{"formula": "orthorhombic CaAg2", "sg": "Imma, No. 74", "case": "(101) top surface, current in that plane and perpendicular to [11-1], single crystal with fully diffuse surfaces", "xc": "r2SCAN + a Boltzmann size-effect model", "remark": "not checked against measurements; its bulk resistivity comes from a calculation that missed its lab check", "thin-film resistivity at 295 K and 5 nm thickness [micro-ohm cm]": 23.9, "thin-film resistivity at 295 K and 10 nm thickness [micro-ohm cm]": 16.9, "thin-film resistivity at 295 K and 20 nm thickness [micro-ohm cm]": 13.0}
{"formula": "orthorhombic LuCu2", "sg": "Imma, No. 74", "case": "averaged over orientations, single crystal with fully diffuse surfaces", "xc": "PBEsol + a Boltzmann size-effect model", "remark": "not checked against measurements; its bulk resistivity comes from a calculation that missed its lab check", "thin-film resistivity at 295 K and 5 nm thickness [micro-ohm cm]": 32.8, "thin-film resistivity at 295 K and 10 nm thickness [micro-ohm cm]": 25.7, "thin-film resistivity at 295 K and 20 nm thickness [micro-ohm cm]": 22.0, "thin-film resistivity at 295 K and 50 nm thickness [micro-ohm cm]": 19.8}